Calculated properties

We ran r²SCAN+rVV10 on the etch step (*C)2(*CH)CH + HCl(g) → (*C)(*CH)CHCl + *CH (HCl breaking the C-C back bond) on (2×1)-reconstructed diamond(100), dimer atoms each terminated by one H (cell area 1.01 nm²) and found that its C-Cl distance at the transition state (a bond that the reaction forms) is 2.34 Å, its C-H distance at the transition state (a bond that the reaction forms) is 1.09 Å, its Cl-H distance at the transition state (a bond that the reaction breaks) is 2.35 Å, its C-C distance at the transition state (a bond that the reaction breaks) is 2.43 Å and its lower bound on the transition state's imaginary frequency is 262 cm-1.